Simulation summary

Within PET-OMat-S (machine-learned potential), CuAg4In3 (P-6m2) is found to have a lowest optical phonon at the zone centre (negative if imaginary) of 13.59 cm⁻¹.

Within DFT-PBEsol, Au2CdSiSe2Te2 (C2) is found to have a lowest optical phonon at the zone centre (negative if imaginary) of 27.15 cm⁻¹.

Within hybrid DFT (HSE06), CsYSTe (R3m) is found to have a lowest optical phonon at the zone centre (negative if imaginary) of 54.21 cm⁻¹.

Within PET-OMat-S+D3(BJ) (machine-learned potential), In3Al2P3N2 (R3m) is found to have a lowest optical phonon at the zone centre (negative if imaginary) of 29.57 cm⁻¹.

Sc4GeO8 (C2/m) was studied in MACE-MPA-0 (machine-learned potential), where its lowest optical phonon at the zone centre (negative if imaginary) equals 95.99 cm⁻¹.

AgGa3As2S2 (P-4m2) was studied in DFT-PBEsol, where its lowest optical phonon at the zone centre (negative if imaginary) equals 37.67 cm⁻¹.

Within DFT-PBEsol, CO2 (C2) (-2% biaxial strain in the (001) plane) is found to have a lowest optical phonon at the zone centre (negative if imaginary) of 151.6 cm⁻¹, a mean electronic relative permittivity of 2.804 and a long-wavelength refractive index (mean over directions) of 1.675. As measured, unstrained CO2 (solid, Pa-3) has a refractive index of 1.41 (at 589 nm).

Pb2LaTaO6 (R-3) was studied in SevenNet-0 (machine-learned potential), where its lowest optical phonon at the zone centre (negative if imaginary) equals 25.63 cm⁻¹.

Within HSE12s, Rh2ZnIn (P4/mmm) (on the lattice of Rh2ZnAl) is found to have a lowest optical phonon at the zone centre (negative if imaginary) of 174.1 cm⁻¹.

Within DFT (r2SCAN), HgBe4S5 (I-4m2) (-1% uniaxial strain along [110]) is found to have a lowest optical phonon at the zone centre (negative if imaginary) of 25.81 cm⁻¹, a mean electronic relative permittivity of 5.671 and a long-wavelength refractive index (mean over directions) of 2.381.

CuY3N (Pm-3m) was studied in DFT (r2SCAN), where its lowest optical phonon at the zone centre (negative if imaginary) equals 60.36 cm⁻¹.

NaCuC2 (P4/mmm) (-1% uniaxial strain along [100]) was studied in DFT-PBEsol, where its lowest optical phonon at the zone centre (negative if imaginary) equals 93.76 cm⁻¹.